Simulation summary

| formula | space group | system | method | remark | result |
|---|---|---|---|---|---|
| lammerite (cupric arsenate) | P2_1/c, no. 14 | - | r²SCAN+U | - | shear modulus G 50 GPa; Young's modulus 128 GPa |
| Cd2AsI | I-42d, no. 122 | - | r²SCAN+rVV10 | - | D_calc 5.32 g/cm3; energy of cohesion 2.14 eV/atom |
| Fe24BP11 | P-62m, no. 189 | - | r2SCAN meta-GGA | - | anisotropy field μ0H_A (self-consistent r2SCAN) 2.2 T; dimensionless magnetic hardness calculated self-consistently with r²SCAN 0.96; theoretical limit of the maximum energy product (self-consistent r2SCAN) 282 kJ/m³; r2SCAN saturation magnetization μ_0M_s 1.19 T |
| SrCaRu2Os2As4 | C222, no. 21 | - | r2SCAN meta-GGA | - | cell volume per atom 19.1 Å^3/atom |
| Nb3V2Te4 | C2/m | - | r2SCAN meta-GGA | - | calculated smallest valence-to-conduction band separation at the same k-point 0.27 eV; calculated band gap with SOC 0.19 eV |
| Au3IrOF4 | Cmme, no. 67 | - | r²SCAN+rVV10 | - | cell volume per atom 15.8 Å^3/atom |
| NiCo3S4 | P-3m1 | - | r²SCAN+rVV10 | the magnetic order is undecided | maximum on-site magnetic moment 0.08 μB; magnetic polarization J 0.00 T; magnitude of the spin polarisation of the Fermi-level density of states 5 %; magnetic energy difference ΔE = E_other − E_FM (lowest-energy other order) 0.0 meV per magnetic atom |
| Zr2I3Br | Pmn21 | - | r²SCAN+rVV10 | - | calculated bandgap 0.41 eV |
| NbPO5 | P42 | - | r2SCAN meta-GGA | - | D_calc 4.57 g/cm3; energy of cohesion 5.83 eV/atom |
| NdTi5Sb | I4/mmm | - | r2SCAN meta-GGA | - | ΔE_f -0.35 eV/atom |
| V2SiO4 | Pnma, no. 62 | (120) surface plane | r²SCAN+U | may be polar | E_surf 1.51 J m-2 |
| ScMoO3 | R-3 | - | r²SCAN+U | - | magnetic moment per atom 0.00 μB per atom |
| MgRu2O5 | C2/m, no. 12 | - | r2SCAN meta-GGA | - | maximum on-site magnetic moment 0.93 μB; magnetic polarization J 0.00 T; magnitude of the spin polarisation of the Fermi-level density of states 0.00 % |
| Hf2VO6 | P4_2/mnm, no. 136 | - | r²SCAN+U | the magnetic order is undecided | maximum on-site magnetic moment 0.83 μB; magnetic polarization J 0.11 T; magnetic energy difference ΔE = E_other − E_FM (lowest-energy other order) 0.0 meV per magnetic atom |
| SrNiC | C2/m, no. 12 | - | r2SCAN meta-GGA | the magnetic order is undecided | magnetic moment per atom 0.04 μB per atom |
| Mn3Ag | Cmcm | - | r2SCAN meta-GGA | - | cell volume per atom 15.8 Å^3/atom |
| Ca5SiAs2 | Pnma, no. 62 | spin-paired calculation | r2SCAN meta-GGA | - | D_calc 2.86 g/cm3; energy of cohesion 3.64 eV/atom |
| TmScCr4Si4 | P4/mmm, no. 123 | - | r2SCAN meta-GGA | - | ΔE_f -0.51 eV/atom |
| MoCrInC | P-6m2, no. 187 | - | DFT (PBEsol) | - | bulk modulus B_0 175 GPa |
| MgFeGa | C2/m, no. 12 | - | r2SCAN meta-GGA | the magnetic order is undecided | maximum on-site magnetic moment 2.59 μB; magnetic polarization J 0.00 T; magnitude of the spin polarisation of the Fermi-level density of states 0.00 %; magnetic energy difference ΔE = E_other − E_FM (lowest-energy other order) -3.2 meV per magnetic atom |
| Mn3Fe9O16 | P-4m2, no. 115 | - | r²SCAN+U | - | shear modulus G 64 GPa; Young's modulus 171 GPa |
| WSeF2 | Cmme, no. 67 | - | r²SCAN+U+rVV10 | - | D_calc 7.14 g/cm3; decomposition energy (negative if stable) 86 meV per atom |
| Nb3Fe2Pd | Fd-3m | - | DFT (PBEsol) | - | cell volume per atom 14.9 Å^3/atom |
| Ba3La2Sb4 | Pnma, no. 62 | - | r2SCAN meta-GGA | - | D_calc 5.71 g/cm3; decomposition energy (negative if stable) 42 meV per atom; energy of cohesion 4.07 eV/atom |